DFT results

When ZnGa2Te2Se2 (C2) is calculated with r²SCAN+rVV10, the band-gap shift per unit pressure is 5.2 meV/GPa, the theoretical band-gap deformation potential dE_g/d ln V is -0.22 eV and the inverse volume compressibility is 41.8 GPa.

We ran r²SCAN+rVV10 on Cu(SCN)2 (P-1, no. 2) and found that its band-gap shift per unit pressure is -86.9 meV/GPa, its theoretical band-gap deformation potential dE_g/d ln V is 1.41 eV, its theoretical derivative of the smallest direct gap with respect to ln V is 1.17 eV, its d ln M/d ln V is 0.16 and its inverse volume compressibility is 16.2 GPa.

We ran DFT-r2SCAN on BaCdPF (P4/nmm, no. 129) and found that its band-gap shift per unit pressure is -3.4 meV/GPa, its theoretical band-gap deformation potential dE_g/d ln V is 0.18 eV, its theoretical derivative of the smallest direct gap with respect to ln V is 0.18 eV and its inverse volume compressibility is 52.1 GPa.

When calcium ferrite-type CaAl2O4 (Pnma, no. 62) is calculated with DFT-r2SCAN, the band-gap shift per unit pressure is 5.4 meV/GPa, the theoretical band-gap deformation potential dE_g/d ln V is -1.11 eV, the theoretical derivative of the smallest direct gap with respect to ln V is -1.11 eV and the inverse volume compressibility is 205 GPa.